Computed values

Compound, Space group, Case, Method, Result
Li2TaNbO6, "Pmm2, no. 25", "+1.2% shear, axes [010] and [001]", DFT-PBE, mean distance to the nearest neighbour 1.938 Å; shortest distance from Nb to its first shell of neighbours 1.790 Å; longest distance from Nb to its first shell of neighbours 2.002 Å
AlBN2, "P3m1, no. 156", "+2.4% [0001] uniaxial strain, lateral dimensions fixed", DFT-PBEsol, mean distance to the nearest neighbour 1.657 Å; shortest distance from B to its first shell of neighbours 1.539 Å; longest distance from B to its first shell of neighbours 1.539 Å
SnGeSe4, -, "sheet, +1.2% biaxial strain in its plane", DFT-PBEsol, mean distance to the nearest neighbour 2.601 Å; height between the outermost atoms 3.091 Å; shortest distance from Ge to its first shell of neighbours 2.571 Å; longest distance from Ge to its first shell of neighbours 2.600 Å
Sn3Ge5, "Pm, no. 6", "+4.5% shear, axes [100] and [010]", DFT-PBEsol, mean distance to the nearest neighbour 2.559 Å; shortest distance from Sn to its first shell of neighbours 2.602 Å; longest distance from Sn to its first shell of neighbours 2.771 Å